DFT results

Within RPBE//rev-vdW-DF2, the reaction Ru(hfac)2(CO)2* → Ru(hfac)(CO)2* + hfac* on Ru(0001) precovered with 3.8 NH per nm² (1.59 nm² cell, hfac: hexafluoroacetylacetonate) (remark: DFT didn't follow the whole path; the reactant is unbound in this method, so this means little) is found to have an activation barrier from the adsorbed reactant of 0.72 eV.

Within rev-vdW-DF2, the dissociation of adsorbed IrF into adsorbed Ir and F on Ir(111) with 3.9 preadsorbed N atoms per nm² (simulation cell of 1.03 nm² in the surface plane) (remark: this method missed its lab check on clean surfaces' barriers) is found to have an activation barrier from the adsorbed reactant of 1.47 eV, a reverse activation barrier from the separately adsorbed products of 0.38 eV and an energy of the transition state less that on the clean surface, both relative to the gas of 0.76 eV.

Within RPBE//rev-vdW-DF2, the reaction Mo((CH3)3CN)2Cl2* → Mo((CH3)3CN)2Cl* + Cl* on Mo(110) precovered with 5.7 CH3 per nm² (simulation cell of 1.75 nm² in the surface plane) (remark: a ligand has nearly left the adsorbed molecule; the saddle has no imaginary mode on a rigid slab; the reactant is unbound in this method, so this means little) is found to have an activation barrier from the adsorbed reactant of 0.25 eV.